DFT results

Pd2In3 in P-3m1, (0001) surface, 5.6 Å film by PBE -> electronic density of states near the Fermi level (within about 0.2 eV) 0.513 states/eV per atom
tellurium, (0001) film, about 14 Å thick by r2SCAN -> WF 4.74 eV
Ti2Ga (10-10) in P6_3/mmc, hexagonal, 11.6 Å film by PBEsol -> computed band gap Eg 0.00 eV
P, As substituting for P in a sheet, under +0.8% of biaxial strain in its plane, 1 in 32 by MACE-MPA-0 (machine-learned potential) -> substitution energy 0.07 eV
Co4GeSi3 in Pm, monoclinic by LDA -> ΔHf -0.46 eV/atom
TaWSi4 in Cmmm, (010) surface, 12.0 Å film by r2SCAN -> electronic density of states near the Fermi level (within about 0.2 eV) 0.331 states/eV per atom
InGaS2 in R3m, sheet, 1 layer by rev-vdW-DF2 -> CBM effective mass 0.22 m_0
ScInGa2O6 in R3, rhombohedral, neutral scandium interstitial, 40-atom cell, from the pure elements by PBEsol -> formation energy E_f 1.58 eV
CdAl2, (100) film, about 7 Å thick ({110} on the underlying cubic axes), with Mg for the outermost Cd by PBEsol -> WF 3.68 eV
Hf2SSe3 in Pm, monoclinic, sheet, 1 layer by PET-MAD-S 1.6+D3(BJ) (machine-learned potential) -> cleavage energy Ecl 0.34 J/m^2
PtPdNi2Ge4 in Pm by PBE -> electronic density of states near the Fermi level (within about 0.4 eV) 0.340 states/eV per atom
TiPdSi2 in Pmn21, (100) surface, 5.9 Å film by PBE -> average nearest-neighbor distance ⟨dNN⟩ 2.504 Å, separation of the film's two opposite outermost atomic planes 4.167 Å, shortest interatomic distance 2.452 Å